Formula & Case & Functional & Remark & Result \\
\hline
otherwise clean InAs(110) & reaction C2H5* + H* → C2H6(g) (recombinative desorption) at two top atoms that face each other across a trough (In-C2H5 and As-H), 1.57 nm² cell & RPBE//r2SCAN+rVV10 & not checked against measurements & reaction energy (to the separated products) -1.30 eV; reaction energy (to the adsorbed products, before desorption) -1.12 eV; desorption energy of the gaseous product -0.17 eV \\
Si(111), with one Cl on each top Si atom & etch step Cl(g) → Cl (on the site's own Si), with the surface's Si-Si and Si-Si (the named bond) parted, and Si-Cl formed (the first reaction of Cl• near the Si-Si back bond of (*Si)2SiCl2; once the site has reacted with 1 Cl2), 1.15 nm² cell & transition-state theory on HSE06-D3(BJ)//r2SCAN+rVV10 & this method missed its lab check on barriers; an adsorbed atom starts beneath the surface; another bond may react more easily; includes the strain of a crowded layer; semilocal DFT tends to lower or remove radicals' barriers & log10 of the rate constant of crossing the barrier in s⁻¹ (from the adsorbed state, 25 °C) 4.5; log10 of the rate constant of crossing the barrier in s⁻¹ (from the adsorbed state, 250 °C) 7.8; log10 of the rate constant of crossing the barrier in s⁻¹ (from the adsorbed state, 600 °C) 9.5 \\
single Sb adatom at an A step (with a square microfacet) of Hf(0001) & - & transition-state theory on PBEsol & the same calculation in r2SCAN+rVV10 missed its lab check on barriers & rate per path of descending the step by a hop (25 °C) 0.022 s⁻¹; rate per path of descending the step by a hop (100 °C) 13 s⁻¹; rate per path of descending the step by a hop (250 °C) 19000 s⁻¹; rate per path of descending the step by a hop (400 °C) 1.1e+06 s⁻¹ \\
amorphous gallium zinc oxide with an atomic Ga:Zn ratio of 1:2 & O atom (bonded to 1 Ga and 3 Zn; to 2 Ga and 2 Zn without the defect; 2.85 Å from the defect) at an O vacancy (charge +2; the missing O was bonded to 3 Zn; nearest metals Zn at 2.1 Å, Zn at 2.7 Å, Zn at 2.7 Å, Ga at 3.2 Å and Zn at 3.3 Å) & LAK on r2SCAN geometries & such values missed their lab check; a learned potential made the glass; includes a lasting rearrangement of the glass & quadrupole coupling C_Q of ¹⁷O 1.97 MHz \\
amorphous indium zinc oxide with an atomic In:Zn ratio of 5:1 & O atom (bonded to 3 In at 2.08 to 2.14 Å), defect-free, melt-quenched sample 4 & HSE06 on r2SCAN geometries & such values missed their lab check; a learned potential made the glass & quadrupole coupling C_Q of ¹⁷O 5.27 MHz \\
β-Si$_{3}$N$_{4}$(0001) with a NH$_{2}$ coverage of 6.0 nm⁻² and a NH coverage of 6.0 nm⁻² & etch step (*N)2(*NH)SiF + HF(g) + NH3(g) → (*N)(*NH)SiF2 + *NH + NH3(g) (HF breaking the Si-N back bond (to *N), with NH3 as the proton's relay), surface area of 1.50 nm² per cell & HSE06-D3(BJ)//r2SCAN+rVV10 & not checked against measurements & reaction energy (from the separated reactants to the separated products) 0.20 eV; reaction energy (from the separated reactants to the separated products, at the best site found) -0.06 eV; reaction energy (from the separated reactants to the adsorbed products, before desorption) -0.02 eV \\
gas-phase ligand-exchange reaction PtF$_{6}$ + SiH$_{3}$N(CH$_{3}$)$_{2}$ → Pt(N(CH$_{3}$)$_{2}$)F$_{5}$ + SiH$_{3}$F & - & ωB97X-D3(BJ) & - & Si-F distance (new bond in the second product) 1.61 Å; Si-F Mayer bond order (new bond in the second product) 1.06; Hirshfeld charge on the Si in the second product 0.43 e \\
the reactant complex of the gas-phase protolysis W((CH3)3CN)2(N(CH3)2)2 + N2H4 → W((CH3)3CN)2(N(CH3)2)(NH2NH) + HN(CH3)2 & singlet & ωB97M-V//ωB97X-D3(BJ) & not checked against measurements & enthalpy at 298 K relative to the separated reactants -24.5 kJ/mol \\